Calculated properties

formula & space group & case & functional & remark & result & observed \\
\hline
CuS₇SnTb₃ & P6₃ & Cu-site Mg & r²SCAN with HSE06 band edges & further charges may be stable; 4f levels left out & ε(+1/-1) − E_v 2.09 eV; E_c − ε(+1/-1) 0.47 eV & - \\
wurtzite AlN & P63mc & C on N's site next to Ca on Al's site & DFT-HSE06 & C_N–Ca_Al(+4) may not be converged & ε(+4/0) − E_v 0.97 eV; E_c − ε(+4/0) 4.63 eV & - \\
β-B₄CaO₇ & - & O vacancy, 2a position with (x, y, z) = (0, 0.78, 0.6) & DD-RSH-CAM & further charges may be stable & ε(+2/0) − E_v 5.67 eV; E_c − ε(+2/0) 5.36 eV; ε(0/-1) − E_v 7.30 eV; E_c − ε(0/-1) 3.74 eV; ε(-1/-2) − E_v 7.63 eV; E_c − ε(-1/-2) 3.41 eV & - \\
As₄Mg & P4₁2₁2 & As-site Se, crystallographic site 8b, atomic coordinates (0.02, 0.9, 0.13) & r²SCAN with HSE06 band edges & - & ε(+1/0) − E_v 1.02 eV; E_c − ε(+1/0) 0.45 eV; ε(0/-1) − E_v 1.36 eV; E_c − ε(0/-1) 0.11 eV & - \\
Zn8TeSe7 & F-43m & Se on Zn's site, site 16e at 0.13 0.13 0.13 & r²SCAN with HSE06 band edges & - & ε(+2/+1) − E_v 0.22 eV; E_c − ε(+2/+1) 1.91 eV; ε(+1/0) − E_v 0.49 eV; E_c − ε(+1/0) 1.63 eV; ε(0/-1) − E_v 1.72 eV; E_c − ε(0/-1) 0.41 eV & - \\
zinc-blende GaAs & F-43m & Au on Ga's site & r²SCAN with HSE06 band edges & - & ε(0/-1) − E_v 0.46 eV; E_c − ε(0/-1) 0.90 eV; ε(-1/-2) − E_v 0.92 eV; E_c − ε(-1/-2) 0.43 eV & GaAs (F-43m): defect level above the valence band = 0.4 eV (for Au, acceptor, Hall effect) \\
NbO₂ & P2₁/c & O-site F, site multiplicity 4, Wyckoff letter e, coordinates 0.4 0.2 0.61 & r²SCAN with HSE06 band edges & further charges may be stable & ε(+1/0) − E_v 1.17 eV; E_c − ε(+1/0) 0.01 eV & - \\
B₃FMg₅O₉ & Pnma & F-on-O antisite, Wyckoff 8d, x = 0.01, y = 0.14, z = 0.81 & DD-RSH-CAM & - & ε(+1/-1) − E_v 6.98 eV; E_c − ε(+1/-1) 2.87 eV & - \\